When Al3 As4 B2 In1 P2 (C2) is calculated with DFT-PBE, the ΔEf is -0.14 eV/atom. When a V_Hf⁰ center in hafnium titanate (HfTiO4) (Pmc2_1) (24-atom supercell) is calculated with DFT-PBEsol, the average outward displacement of the defect's nearest neighbors is -0.254 Å and the maximum host-atom displacement Δr_max is 1.766 Å.